First-principles data

Q: What does PBEsol give for substitutional Bi on the Sn site (BiSn) in hexagonal Sn1 Ti2 (P6₃/mmc, No. 194) (1/12 substitution) (remark: doubtful: the average over energy may be far from the value at the Fermi level itself, and can even change the other way)?
A: The density of electronic states g(E) within roughly 0.4 eV on either side of the Fermi level is 0.944 states/eV per atom.

Q: What does PBEsol give for substitutional Y on the La site (YLa) in trigonal La1 Pd1 Zn1 (P31m, No. 157) (1/9 substitution)?
A: The ΔE_sub is -0.16 eV.

Q: What does PBEsol give for substitutional Zr on the Hf site (ZrHf) (site 1 of 2) in rhombohedral Hf5 N6 Ti1 (R32, No. 155) (1/20 substitution)?
A: The ΔE_sub is -0.05 eV.

Task: estimate the LDA result for a cubic As1 Rh1 Te1(001) slab (P2₁3, No. 198) (6.2-Å-thick slab).
Answer: ionization energy 5.06 eV

Q: What does r2SCAN+SOC give for rhombohedral N7 Nb1 Ti4 Zr2 (R-3m, No. 166)?
A: The E_f is -1.79 eV atom⁻¹.

Q: What does LDA give for an orthorhombic Ag2 In1(010) slab (Pnma, No. 62) (8.4-Å-thick slab)?
A: The work function Φ is 4.48 eV.

Task: estimate the r²SCAN result for monoclinic Al2 Ga3 N2 P2 Sb1 (Cm, No. 8).
Answer: average nearest-neighbor distance around P (CN = 4) 2.350 Å and average nearest-neighbor distance around Sb (CN = 4) 2.608 Å

Task: estimate the HISS+SOC result for a tetragonal Ge1 Ir2 La1 P1(100) slab (P4/nmm, No. 129) (4.1-Å-thick slab) (remark: doubtful: it includes the strain energy of another functional's geometry).
Answer: γ_surf 1.38 J/m2